Calculated properties

[PBE0] trigonal CdZn₂S₃ (space group P3m1), (0001) biaxial strain, ε∥ = +2.4%, ε⊥ = 0: theoretical Eg (direct) = 3.020 eV
[PET-OMat-S (machine-learned potential)] tetragonal AgS₄I (space group I4₁/a) (remark: without LO-TO splitting): maximum zone-center phonon frequency (no LO-TO splitting) = 597 cm-1